First-principles data

crystal, symmetry, case, method, remark, result
gaseous ZrCl2(NH2)2⁻, -, "doublet, anion of: diamidodichlorozirconium", ωB97X-D3(BJ), -, Hirshfeld charge q(Zr) 0.38 e; partial charge per Cl atom (Hirshfeld) -0.39 e; q_Hirshfeld per amido ligand -0.30 e; Hirshfeld spin density on Zr 0.82; unpaired spin population on each chlorine from Hirshfeld analysis 0.04; spin population per NH2 ligand (Hirshfeld) 0.06
amorphous GaZnO_x (Ga/Zn = 2/1), -, "Ga atom (bonded to 4 O; 3.62 Å from the defect) at an O vacancy holding one H (charge -1; as H on metal; the missing O was bonded to 2 Ga and 1 Zn; nearest metals Ga at 1.4 Å, Zn at 1.5 Å, Ga at 2.1 Å, Zn at 3.1 Å and Ga at 3.3 Å)", HSE06 on r²SCAN geometries, "such values missed their lab check; a learned potential made the glass; metals trap two of the electrons, and in HSE06 such forms are almost never as stable as charge +1", quadrupole interaction constant C_Q of the ⁷¹Ga nucleus -16.6 MHz
"dissociative electron ionisation of an isolated IrS₃ molecule giving neutral IrS₂, S⁺ and 2 outgoing electrons", -, -, ωB97M-V//ωB97X-D3(BJ), not checked against measurements; spin-contaminated, "Eth (thermochemical, 0 K) 14.01 eV"
rutile TiO₂ with 2 Ti replaced by Al and 1 oxygen vacancy in a supercell of 16 formula units, -, "lowest arrangement found, (110) film strained 50% of the way to the lattice of SnO2, space group Cm", PBEsol, not checked against measurements; the rutile cell can't hold a distortion that may lower it; for one orientation of the dopants, "lowest Γ-point optical phonon frequency (47-atom cell, no LO-TO splitting) 54 cm⁻¹; frequency of the highest zone-center optical mode (47 atoms per cell, no LO/TO splitting) 868 cm⁻¹"
Cu at the Σ9 (221)[1-10] symmetric tilt grain boundary in fcc Rh, -, "substituting for Rh, 4.62 solute atoms per nm²", r²SCAN, -, "minimum Cu-Rh distance 2.60 angstrom; d_min(Cu-Cu) 2.69 angstrom; q_Bader(Cu solute) 0.22 e; grain boundary expansion relative to the clean boundary, measured along the boundary normal -0.06 angstrom"
non-crystalline In–Ga–Zn oxide with [In]:[Ga]:[Zn] = 2:2:1, -, "Ga atom (neighbours O at 1.86, 1.87, 1.89 and 1.91 Å; nearest metal Ga at 2.85 Å; 2.8 Å from the defect) at interstitial H (charge +1; as a hydroxyl; nearest metals Ga at 2.4 Å, Zn at 2.5 Å, Ga at 2.5 Å, Ga at 2.8 Å and In at 2.9 Å)", HSE06 on r²SCAN geometries, such values missed their lab check; a learned potential made the glass; includes a lasting rearrangement of the glass, quadrupole interaction constant C_Q of the ⁷¹Ga nucleus 26.6 MHz; asymmetry ηQ of the quadrupole coupling tensor 0.60
layer of Cl adatoms on the (111) surface of Al₃Sc with mixed Al-Sc termination, -, surface cell area 1.16 nm², r²SCAN+rVV10//rev-vdW-DF2, not checked against measurements, "integral formation energy per adsorbate at 0.9 nm⁻², referred to gaseous Cl₂ -2.76 eV; integral formation energy per adsorbate at 3.4 nm⁻², referred to gaseous Cl₂ -2.74 eV; integral formation energy per adsorbate at 5.2 nm⁻², referred to gaseous Cl₂ -2.69 eV; integral formation energy per adsorbate at 6.9 nm⁻², referred to gaseous Cl₂ -2.63 eV; integral formation energy per adsorbate at 8.6 nm⁻², referred to gaseous Cl₂ -2.59 eV; integral formation energy per adsorbate at 10.3 nm⁻², referred to gaseous Cl₂ -2.56 eV"
amorphous SiO₂ with 4.1 OH groups/nm², -, "C atom (in a molecule with no bond to the surface; bonded to 2 H and 2 C; one of 2 alike) of intact adsorbed trimethyl(pyrrolidino)silane, θ = 0.69 nm⁻²", r²SCAN ΔSCF on r²SCAN+rVV10 geometries, "not checked against measurements; one small patch, and a learned potential made the glass; the surface is metastable, as it has a lower form; at best metastable, as a reacted form is lower", core-level C 1s binding-energy shift (relative to C bonded to 2 H and 2 C in gaseous SiMe3(NC4H8)) -0.27 eV; initial-state part of the C 1s shift (relative to C bonded to 2 H and 2 C in gaseous SiMe3(NC4H8)) 0.48 eV; final-state (screening) part of the C 1s shift (relative to C bonded to 2 H and 2 C in gaseous SiMe3(NC4H8)) -0.75 eV
orthorhombic CN₄Si₂, "Aea2, orthorhombic", interstitial F atom (Fᵢ), HSE06, a lower state may be missing; this method missed its lab check, lowest stable net charge -1 e
the reaction SiBr2Cl* → SiBrCl* + Br* on Si-terminated TaSi2(10-12), -, -, RPBE//rev-vdW-DF2, -, activation energy from the adsorbed reactant 0.18 eV
organosilicate glass (SiCOH) with CH3/Si = 1/3 (Si₃₀C₁₀O₅₅H₃₀ model), -, "one triplet O2 molecule, most stable site in a single supercell, center 2.71 Å from the nearest unperturbed host atom, shortest guest–host distance d(O–H) = 2.76 Å", r²SCAN+rVV10, not checked against measurements; the glass is a bond-switching model; the search can miss sites where the gas takes an electron or reacts, incorporation energy relative to the isolated gas species (negative if bound) -0.26 eV; ZPE correction to E_sol 0.02 eV
"Ru (0001), bare", -, "reaction Ru(EtCp)(dmpd) → C14H19Ru* + H* (by C-H scission; Ru(EtCp)(dmpd) = (2,4-dimethylpentadienyl)(ethylcyclopentadienyl)ruthenium) at a full inhibitor layer of trimethoxy(propyl)silane (bound by Si(nPr)(OMe)3 → SiC6H15O3* + ½ H2; 1.9 per nm²), 1.57 nm² supercell", optB88-vdW//r²SCAN+rVV10, not checked against measurements; an unconfirmed saddle, "transition-state energy relative to the separated reactants 1.10 eV; energy barrier with respect to the adsorbed state 2.02 eV; inhibitor-induced shift in transition-state energy (inhibited minus uninhibited surface, each at its best site) 2.15 eV"
"hydroxylated monoclinic HfO2(-111), with 2.3 terminal OH and 2.3 bridging OH per nm²", -, "C atom (bonded to 2 N, and to Hf of the surface) of intact adsorbed 1,3-dimethylimidazol-2-ylidene, coverage 0.76 per nm²", r²SCAN ΔSCF on r²SCAN+rVV10 geometries, not checked against measurements, core-level C 1s binding-energy shift (relative to C bonded to 2 N in gaseous IMe) 0.91 eV; initial-state part of the C 1s shift (relative to C bonded to 2 N in gaseous IMe) 2.21 eV; final-state (screening) part of the C 1s shift (relative to C bonded to 2 N in gaseous IMe) -1.30 eV
aqueous [TeO2F4]²⁻, -, "octahedral, singlet", ωB97M-V/SMD//B3LYP-D4 with 12 explicit outer waters, -, Σq_IAO(outer H2O) -0.43 e
Cu, Fm-3m, "cleavage through a sheet of Au on Cu sites in the (111) plane, 4.52 Au per nm² or 1 per 4 primitive cells of the plane, neutral cell, cut between atomic planes 2.06 Å apart", r²SCAN, -, tensile stress across the cleavage plane when rigidly opened by 0.25 Å 16.8 GPa; tensile stress across the cleavage plane when rigidly opened by 0.45 Å 19.5 GPa; tensile stress across the cleavage plane when rigidly opened by 0.65 Å 18.5 GPa; tensile stress across the cleavage plane when rigidly opened by 0.9 Å 15.5 GPa; tensile stress across the cleavage plane when rigidly opened by 1.4 Å 9.10 GPa; tensile stress across the cleavage plane when rigidly opened by 2.2 Å 3.49 GPa
free pair of neutral silicon and iridium atoms, -, "collision treated classically, repulsive wall only, lowest state found, as a function of relative translational energy", scalar-relativistic LDA, not checked against measurements, diffusion cross section at 100 eV 3.80 Å²; diffusion cross section at 300 eV 2.43 Å²; diffusion cross section at 1000 eV 1.28 Å²; diffusion cross section at 3000 eV 0.654 Å²